DFT results

Within PBEsol ΔSCF on r²SCAN+rVV10 geometries, a Hf atom (in HfI2; bonded to 2 I, and to 3 O of the surface) of the adsorbed product of the step O-H* + O-HfI3* → (O)2HfI2* + HI (earlier: HfI4 binds at O-H and loses I as HI) on hydroxylated (-111) surface of monoclinic HfO2 with 2.3 terminal and 2.3 bridging OH groups per nm² (at a coverage of 0.76/nm²) (remark: not checked against measurements; the product may have lower forms; less sure for a transition metal in a compound) is found to have a core-level Hf 4f7/2 binding-energy shift (relative to Hf bonded to 4 I in gaseous HfI4) of -2.22 eV.